hexagonal Al<sub>5</sub>C<sub>3</sub>N in P6<sub>3</sub>/mmc, uniaxial ε_[0001] = +2%, ε<sub>⊥</sub> = 0; PET-MAD-S 1.6 (machine-learned potential); elastic strain energy: 4.220 meV atom⁻¹; longitudinal stress in uniaxial tension (+) or compression (−): 5.951 GPa
AuSn8Sb in C222, at 4 GPa; r2SCAN meta-GGA (remark: doubtful); electronic DOS in a window of about ±0.2 eV centered on the Fermi energy: 0.479 states/eV per atom
rhombohedral Cu<sub>4</sub>SrAs<sub>2</sub> in R-3m, biaxially strained by -1% in the (0001) plane; r2SCAN meta-GGA; out-of-plane strain normal to (0001): 0.687 %
rhombohedral Al<sub>2</sub>O<sub>3</sub> in R3m, at a pressure of 7.5 GPa; GLLB-SC; computed bandgap energy: 7.59 eV; vs expt.: Al2O3 (phase not stated) at ambient pressure: band gap 8.8 eV